First-principles data

r²SCAN+rVV10//rev-vdW-DF2 run on CH2C(O)CHC(CH2)O on Mo(111) (remark: the same calculation in rev-vdW-DF2 missed its lab check) finished: formation energy (against CH4(g), H2O(g) and H2(g)) = 3.03 eV